AcLaS4, (010)-oriented film, about 8 Å thick (on the ordered crystal's own axes), with Sc for the outermost Ac
functional: HISS
E_vac − E_CBM: 3.1 eV

ordered Sn0.4Ge0.2Si0.4 (P1, no. 1), Sb incorporated on the Sn sublattice (site 2 of 4), 1 in 12
functional: r²SCAN+SOC
calculated widest gap in the density of states around E_F: 0.342 eV
calculated highest occupied to lowest unoccupied eigenvalue gap: 0.000 eV